{"formula": "TiN(100) (clean surface)", "case": "surface Ti atom (bonded to H and 5 N; level with the adsorbate-free surface's top heavy atom) beside reacted BuPO3H2 (split into C4H10O3P (on Ti) and H (on Ti)), coverage 0.56 per nm²", "xc": "RPBE ΔSCF on r²SCAN+rVV10 geometries", "remark": "its lab check passed, but had no case like this; its calibration, in a metal, may not carry over; other products may be lower", "core-level Ti 2p3/2 binding energy (from the Fermi level, calibrated to one measured line) [eV]": 454.91}